- a single Cu adatom at a close-packed step, with Ni in every second site of its edge, of Cu(100): transition-state theory on r²SCAN+rVV10 (remark: this method missed its lab check on barriers; the added element's arrangement is assumed) rate per path of descending the step by a hop (25 °C) 0.093 s⁻¹, rate per path of descending the step by a hop (100 °C) 51 s⁻¹, rate per path of descending the step by a hop (250 °C) 67000 s⁻¹, rate per path of descending the step by a hop (400 °C) 3.6e+06 s⁻¹
- a single Rh adatom at an A step (with a square microfacet), with Ge in every second site of its edge, of Rh(111): transition-state theory on RPBE with PBEsol's prefactor (remark: the same calculation in r2SCAN+rVV10 missed its lab check on barriers; the adatom is metastable, as it's lower once it enters or rearranges the surface; the added element's arrangement is assumed) rate per path of descending the step by a hop (25 °C) 94 s⁻¹, rate per path of descending the step by a hop (100 °C) 12000 s⁻¹, rate per path of descending the step by a hop (250 °C) 3.2e+06 s⁻¹, rate per path of descending the step by a hop (400 °C) 6.9e+07 s⁻¹
- a single Ru adatom at an A step (with a square microfacet), with Al in every third site of its edge, of Ru(0001): transition-state theory on PBEsol (remark: the same calculation in r2SCAN+rVV10 missed its lab check on barriers; the added element's arrangement is assumed) rate per path of descending the step by a hop (25 °C) 2.2e-06 s⁻¹, rate per path of descending the step by a hop (100 °C) 0.0095 s⁻¹, rate per path of descending the step by a hop (250 °C) 130 s⁻¹, rate per path of descending the step by a hop (400 °C) 25000 s⁻¹